Computed values

Crystal	Symmetry	System	Theory	Result	experiment
tetragonal BaAlAu₂Ga	I-4m2, No. 119	-	PET-OMat-S (machine-learned potential)	elastic constant C44 26.38 GPa; Poisson's ratio (Hill average) 0.365; longitudinal speed of sound in a polycrystal 2.930 km/s; transverse speed of sound in a polycrystal 1.351 km/s; elastic Debye temperature 157.7 K	-
SiCO4	C2221	-	PBEsol	density 2.825 g/cm³; mean distance to the nearest neighbour 1.426 Å; lattice constant a 6.262 Å; lattice constant b 6.267 Å; lattice constant c 6.237 Å; mean distance from Si to its 4 nearest neighbours 1.634 Å	-
rhombohedral MgTaN₂	R-3m, No. 166	-	r2SCAN	density of states within about 0.2 eV of the Fermi level 0.254 states/eV per atom; mean Fermi velocity 6.868 10⁵ m/s	-
cubic carbon (C)	Fd-3m, No. 227	-2.4% [111] uniaxial strain	rev-vdW-DF2	calculated smallest direct gap 5.483 eV	unstrained C (diamond, Fd-3m): smallest direct gap = 7.4 eV (single crystal, 300 K, type IIa, optical)